Simulation summary

Q: What does r2SCAN give for the (100) face of SrHf₂O₅ in Amm2?
A: The specific surface energy is 1.17 J/m^2.

Q: What does r²SCAN+rVV10 give for AsP3 in P21/m?
A: The area-averaged γ of the equilibrium crystal shape (ECS) is 0.41 J/m^2, the percentage area of the main crystallographic form in the equilibrium habit is 56 %, the flatness of the equilibrium crystal habit is 3.16, the Wulff shape elongation is 1.07, the degree of sphericity of the equilibrium crystal habit is 0.72 and the formation energy ΔEf for a 5 nm crystallite is 0.119 eV/atom.

Task: estimate the HSE06 result for CaTh(PO₄)₂ in Pnma.
Answer: formation energy -3.10 eV/atom

Q: What does r2SCAN give for L21 Co₂MnSb (elements: metals)?
A: The lowest antisite pair formation energy is 1.80 eV.

Q: What does r²SCAN+rVV10 give for Cd2Be3Se4S in P1?
A: The volume is 20.3 Å^3/atom.

Task: estimate the HSE06 result for ordered BeTe₀.₅Se₀.₅ in Pna2₁.
Answer: calculated VBM–CBM gap 3.44 eV

Task: estimate the HSE06 result for CrRhO3 in R32.
Answer: net magnetization 0.00 μB per atom

Q: What does r2SCAN give for Cs₂Zn₃Te₂S₂ in Ima2?
A: The bulk elastic modulus is 24 GPa.

Q: What does r2SCAN give for ZrIr in Cmcm?
A: The formation energy is -0.94 eV/atom.

Q: What does DD-r²SCANH with spin-orbit coupling give for InAlSb2 in I-42d?
A: The calculated VBM–CBM gap is 1.23 eV.

Q: What does r2SCAN give for WTeSe in P6₃mc?
A: The clamped-ion permittivity ε∞ computed with the r2SCAN functional is 13.23.

Task: estimate the r2SCAN result for ordered Hf₀.₅Ti₀.₅Tc in Fm3̄m.
Answer: formation energy -0.49 eV/atom

Task: estimate the HSE06 result for ordered K₀.₅Na₀.₅CuSe in P3̄m1.
Answer: net magnetization 0.00 μB per atom

Q: What does BEEF-vdW, on RPBE's structures give for the (0001) face of MgTi₂B₆ in P6/mmm?
A: The BEEF-vdW-computed energy of adsorption for OH is -2.10 eV, the BEEF-vdW chlorine adsorption energy E_ads is -2.62 eV and the chlorine adsorption energy minus OH adsorption energy calculated with the BEEF-vdW functional is -0.52 eV.

Task: estimate the PET-MAD corrected by r²SCAN, by classical dynamics result for Cu₂S in Cmcm (element: Cu, temperature: 600, vacancies: 0).
Answer: log Dtr (or upper bound) for Cu in the ideal lattice at T = 600 K -5.02 log₁₀ of cm²/s and activation energy for Cu diffusion in the perfect crystal from MD with a DFT-corrected potential 0.19 eV

Task: estimate the r2SCAN result for CsPd2Rh2O8 in C2/m.
Answer: formation energy -0.89 eV/atom

Task: estimate the r2SCAN result for Mg₃₁Pd₂Zr₁₅O₆₄ in P1.
Answer: volume 12.8 Å^3/atom

Q: What does r2SCAN give for ZnMo₂O₇ in Pa3̄?
A: The shear modulus is 20 GPa and the E is 48 GPa.

Task: estimate the HSE06 result for MgNiZrTi₃O₁₀ in P2/m.
Answer: net magnetization 0.00 μB per atom

Task: estimate the r²SCAN+rVV10 result for the neutral point defect Va_{Hg} in ordered Hg₀.₅Zn₀.₅Te₀.₂₅Se₀.₇₅ in C2 (under mercury-rich conditions).
Answer: formation energy 1.77 eV

Task: estimate the r²SCAN (on a learned potential's structures, which DFT didn't relax again where its forces were small, with any size correction from that potential's own relaxations) result for MgZn₅Ti₁₂O₃₀ in P1 (remark: here with no correction for the supercell's size).
Answer: O vacancy migration barrier along the lowest-energy path 0.39 eV

Q: What does r2SCAN give for Zr3C2Te in R-3m?
A: The formation energy is -1.01 eV/atom.

Task: estimate the r2SCAN result for Zr2GeSiSbTe in Pmm2.
Answer: bulk elastic modulus 99 GPa

Q: What does r²SCAN+rVV10 give for K₂BaSiTe₄ in I4̄2m?
A: The volume is 35.8 Å^3/atom.